Computed values

Zn_Si–Cr_i in diamond cubic Si (charge 0, spin 2, about Cs symmetry, nucleus: Si with 4 Si at 2.33 to 2.36 Å, 4.88 Å from the atom with the most spin) was studied in DD-PBE0 on HSE06 geometries (remark: the isotropic part lacks core polarization), where its ²⁹Si Fermi contact term equals -10.6 MHz and its anisotropic ²⁹Si hyperfine constant b (A∥ = a + 2b) equals -0.90 MHz.

Within HSE06 hybrid DFT, interstitial Rh in 4H-SiC (P63mc) (4H polytype, charge +1, spin 1, about C3v symmetry, nucleus: Si with 4 C at 1.88 to 1.89 Å, 3.78 Å from the atom with the most spin, mean of 3 alike) (remark: the ground state is unsure; the isotropic part lacks core polarization) is found to have a ²⁹Si Fermi contact term of -12.0 MHz and an anisotropic ²⁹Si hyperfine constant b (A∥ = a + 2b) of -1.11 MHz.

Within PBEsol on HSE06 geometries, B_Si–Si_Hf in hafnon (HfSiO4) (charge 0, spin 1/2, about C1 symmetry, nucleus: Si with 4 O at 1.57 to 1.67 Å, 3.25 Å from the atom with the most spin) (remark: a lower, rearranged state exists; the isotropic part lacks core polarization) is found to have a ²⁹Si Fermi contact term of 1.88 MHz and an anisotropic ²⁹Si hyperfine constant b (A∥ = a + 2b) of -0.39 MHz.

Within DD-PBE0 on HSE06 geometries, Mg on Si's site next to interstitial Cu in α-quartz SiO2 (P3221) (charge +2, spin 3/2, about C1 symmetry, nucleus: Si with 4 O at 1.59 to 1.68 Å, 1.68 Å from the atom with the most spin) (remark: the isotropic part lacks core polarization) is found to have a ²⁹Si Fermi contact term of 11.4 MHz and an anisotropic ²⁹Si hyperfine constant b (A∥ = a + 2b) of 0.29 MHz.